First-principles data

formula	case	functional	remark	reaction energy from the separated reactants to the adsorbed products [eV]	overall reaction energy, separated reactants to separated products [eV]
hydroxylated monoclinic HfO2(-111), with 2.3 terminal OH and 2.3 bridging OH per nm²	reaction [C6H6N]* + HfCl4 → Cl* + [C6H6N]HfCl3 at a full inhibitor layer of aniline (bound by aniline + OH* → C6H6N* + H2O; 4.6 per nm²), less one molecule per cell,, 1.31 nm² cell	HSE06-D3(BJ)//r²SCAN+rVV10	not checked against measurements	-1.03	0.40